DFT results

* O vacancy with 2 added H atoms near the amorphous HfO2/amorphous SiO2 interface, d_int = 5.5 Å (in a-SiO2, from interface #1): HSE06 hybrid DFT (remark: one site in one model; shallow levels aren't counted; the passivant doesn't stay bonded at the defect; its depth differs with its charge) stable charge with the Fermi level at the VBM of amorphous HfO2 4 e, stable charge with the Fermi level at the CBM of amorphous HfO2 0.00 e